Simulation summary

Compound	Symmetry	Case	Functional	Remark	Result
Fe-Pd-Al compound FePdAl2	#123	-	r2SCAN	-	velocity of the slowest spin waves 140 km s⁻¹
La-Au-In compound La2AuIn7	#99	Mössbauer hyperfine parameters of 197Au	r2SCAN	-	Mössbauer quadrupole splitting of gold -0.03 mm/s; principal EFG component V_zz at the Au site -0.27 ×10²¹ V/m²; (V_xx − V_yy)/V_zz at the Au site 0.00
La-Au-Al compound LaAu2Al	#166	Mössbauer hyperfine parameters of 197Au	r2SCAN	-	Mössbauer quadrupole splitting of gold 1.25 mm/s; principal EFG component V_zz at the Au site 11.8 ×10²¹ V/m²; (V_xx − V_yy)/V_zz at the Au site 0.00
vanadium(IV) sulfate	#12	T = 300 K	r2SCAN+U+rVV10	-	intragrain lattice thermal conductivity along b for a grain size of 100 nm 0.73 W/(m K); κ_L along c in a single 100 nm grain 7.7 W/(m K)
I4/mmm Ba2ZnN2(001) on Pna21 BiInO3(110)	-	-	r2SCAN+rVV10 with HSE06 band edges	this method missed its lab check	ΔE_c (Ba2ZnN2 relative to BiInO3) -0.98 eV
6H-CdI2	P3m1	electrons	r2SCAN+SOC	-	thermopower S with 1e+18 carriers/cm³ at 300 K -523 μV/K; thermopower S with 1e+19 carriers/cm³ at 300 K -326 μV/K; thermopower S with 1e+20 carriers/cm³ at 300 K -142 μV/K; thermopower S with 1e+21 carriers/cm³ at 300 K -41 μV/K
MnFe6Ga	P-6m2	-	r2SCAN+SOC	-	magnetic anisotropy energy density -0.0003 MJ/m³; MAE 0.00 meV per magnetic atom
InAl3As4	P-43m	In vacancy, in the growth that favours it most	r2SCAN with HSE06 band edges	-	defect formation energy at mid-gap 2.71 eV
Y-Rh-Ir-Al compound Y2RhIrAl	#44	-	r2SCAN	-	magnitude of the Ir quadrupole coupling constant 702 MHz; highest Ir NQR frequency 379 MHz
magnesium hafnium platinum silicide (MgHfPt4Si2)	#38	-	r2SCAN	-	principal EFG component V_zz at the Hf site 9.82 ×10²¹ V/m²; (V_xx − V_yy)/V_zz at the Hf site 0.58
C14H26AuF6N10Ni2O4P	#2	-	r2SCAN+rVV10	-	principal EFG component V_zz at the Au site 53.4 ×10²¹ V/m²; (V_xx − V_yy)/V_zz at the Au site 0.06
3C-silicon carbide	#216	B interstitial	DD-RSH-CAM	further charges may be stable	transition level ε(+3/+2) measured from the VBM 1.55 eV; transition level ε(+3/+2) measured down from the CBM 0.91 eV; transition level ε(+2/+1) measured from the VBM 1.77 eV; transition level ε(+2/+1) measured down from the CBM 0.69 eV; transition level ε(+1/0) measured from the VBM 2.41 eV; transition level ε(+1/0) measured down from the CBM 0.04 eV
strontium rhodium iridium oxide (Sr8Rh3IrO16)	#82	-	r2SCAN	-	unsigned on-site spin magnetic moment (Ir, w/ SOC) 0.42 μ_B
AuGe	P63/mmc	-	r2SCAN	-	principal EFG component V_zz at the Au site -8.29 ×10²¹ V/m²; (V_xx − V_yy)/V_zz at the Au site 0.00; magnitude of the Au quadrupole coupling constant 110 MHz; highest Au NQR frequency 54.9 MHz
amorphous ZnSnO3	-	Mn on Sn's site	HSE06	this method missed its lab check; a learned potential made the glass; only 3 of 6 sites gave a value	σ of the vertical level E − E_V over sites, q = +1 → 0 0.66 eV
Ti-V-Ir compound TiV2Ir	#40	-	r2SCAN	-	principal EFG component V_zz at the Ir site 2.72 ×10²¹ V/m²; (V_xx − V_yy)/V_zz at the Ir site 0.17
titanium tin oxide (Ti2SnO6)	#162	Al substituting for Ti, in the growth regime where the defect forms most readily	r2SCAN with HSE06 band edges	further charges may be stable	formation energy at the VBM for charge state +1 2.61 eV
barium tantalum fluoride (BaTaF7)	#205	W substituting for Ta	r2SCAN with HSE06 band edges	-	luminescence band width at 300 K for capture of a hole by the defect with charge 0 0.75 eV
CaCo2SbN	Cmcm	-	r2SCAN+SOC	-	magnetic anisotropy energy density 0.60 MJ/m³; MAE 0.15 meV per magnetic atom
cadmium sulphate	#63	T = 300 K	r2SCAN	-	Γ_4ph as a percentage of Γ_total for heat-carrying phonons 9; percentage contribution of tunneling to thermal conductivity 11
Cu2AlBSe4	#82	-	r2SCAN	signs depend on the cell's orientation	r41 (electronic contribution) 0.21 pm/V; r63 (electronic contribution) 0.20 pm/V
Hf-Au-Al compound Hf2AuAl3	#69	Mössbauer hyperfine parameters of 197Au	r2SCAN	-	Mössbauer quadrupole splitting of gold 0.25 mm/s; principal EFG component V_zz at the Au site 2.34 ×10²¹ V/m²; (V_xx − V_yy)/V_zz at the Au site 0.01
Nb2CoRh	P4/mmm	-	r2SCAN+SOC	-	μ_orb of Rh (spins ∥ c) 0.012 μ_B; orbital moment per Rh atom (M ∥ a) 0.029 μ_B
potassium barium cerium fluoride (KBa2CeF8)	#119	-	HSE06	-	maximum magnitude of the atomic-sphere moment μ(Ce) 0.95 μ_B